DFT-PBEsol run on ordered Ta0.5Nb0.5SiC2 [P3m1, #156], P3m1 chemical order, 10% hetero-pairs finished: heat of formation = 0.04 eV atom⁻¹
DFT-PBE run on ZrWN2O2 [Cm, #8] finished: heat of formation = -1.67 eV atom⁻¹
DFT-PBEsol run on ordered Na0.5Li0.5WO2 [C2/m, #12] finished: heat of formation = -1.79 eV atom⁻¹
MACE-MPA-0 (machine-learned potential) run on HfSnS2Se2, two-dimensional (2D) nanosheet finished: heat of formation = -0.87 eV atom⁻¹
MACE-MPA-0 (machine-learned potential) run on Hf2Ti2CN [Pm] finished: heat of formation = -0.97 eV atom⁻¹
PET-OMAD-S (machine-learned potential) run on Mg2HgSeTe2 [I-4m2] finished: heat of formation = -0.70 eV atom⁻¹
SevenNet-0 (machine-learned potential) run on Ba2AlTaO6 [P4/mmm, #123] finished: heat of formation = -2.99 eV atom⁻¹
DFT-PBEsol run on Ti3AlN4 [C2/m, #12] (remark: doubtful: it includes the strain energy of another functional's geometry) finished: heat of formation = -1.73 eV atom⁻¹